First-principles data

Q: What does r2SCAN meta-GGA give for monoclinic C4NbTa2Ti (space group P2/m)?
A: The imaginary part of the interband dielectric function at 3 eV is 8.0 and the imaginary part of the interband dielectric function at 5 eV is 12.

Q: What does r2SCAN meta-GGA give for orthorhombic Ir2Te2Zr7 (space group Imm2)?
A: The imaginary part of the interband dielectric function at 3 eV is 13 and the imaginary part of the interband dielectric function at 5 eV is 9.9.

Task: estimate the r2SCAN meta-GGA result for rhombohedral AuGaMgZn (space group R3m).
Answer: imaginary part of the interband dielectric function at 0.5 eV 23, imaginary part of the interband dielectric function at 0.75 eV 29, imaginary part of the interband dielectric function at 1 eV 29, imaginary part of the interband dielectric function at 1.25 eV 21, imaginary part of the interband dielectric function at 1.5 eV 17 and imaginary part of the interband dielectric function at 2 eV 14

Q: What does r2SCAN meta-GGA give for orthorhombic AuPd3Sr4 (space group Pmm2)?
A: The imaginary part of the interband dielectric function at 3 eV is 7.2 and the imaginary part of the interband dielectric function at 5 eV is 3.8.

Q: What does r2SCAN meta-GGA give for orthorhombic AlCo2Y (space group Pmma)?
A: The imaginary part of the interband dielectric function at 3 eV is 15 and the imaginary part of the interband dielectric function at 5 eV is 6.6.

Q: What does r2SCAN+rVV10 give for rhombohedral As3GeTe3Y8 (space group R-3m)?
A: The imaginary part of the interband dielectric function at 3 eV is 9.7 and the imaginary part of the interband dielectric function at 5 eV is 8.8.

Q: What does r2SCAN meta-GGA give for VNiGa2 (space group P4/mmm)?
A: The imaginary part of the interband dielectric function at 3 eV is 14 and the imaginary part of the interband dielectric function at 5 eV is 13.

Task: estimate the r2SCAN meta-GGA result for Ba2Ag2Zn (space group C2/m).
Answer: imaginary part of the interband dielectric function at 3 eV 3.8 and imaginary part of the interband dielectric function at 5 eV 3.3

Q: What does r2SCAN meta-GGA give for trigonal C3In2N3Ti8 (space group P-3m1)?
A: The imaginary part of the interband dielectric function at 0.5 eV is 58, the imaginary part of the interband dielectric function at 0.75 eV is 49, the imaginary part of the interband dielectric function at 1 eV is 33, the imaginary part of the interband dielectric function at 1.25 eV is 26, the imaginary part of the interband dielectric function at 1.5 eV is 29 and the imaginary part of the interband dielectric function at 2 eV is 24.

Task: estimate the r2SCAN meta-GGA result for monoclinic S4Sc2YZr (space group P2/m).
Answer: imaginary part of the interband dielectric function at 3 eV 1.7 and imaginary part of the interband dielectric function at 5 eV 4.0

Task: estimate the r2SCAN meta-GGA result for rhombohedral Al2Pd7Sr3 (space group R-3m).
Answer: imaginary part of the interband dielectric function at 0.5 eV 67, imaginary part of the interband dielectric function at 0.75 eV 51, imaginary part of the interband dielectric function at 1 eV 32, imaginary part of the interband dielectric function at 1.25 eV 22, imaginary part of the interband dielectric function at 1.5 eV 21 and imaginary part of the interband dielectric function at 2 eV 16

Q: What does r2SCAN+rVV10 give for rhombohedral Bi4Te3 (space group R-3m)?
A: The imaginary part of the interband dielectric function at 3 eV is 15 and the imaginary part of the interband dielectric function at 5 eV is 2.8.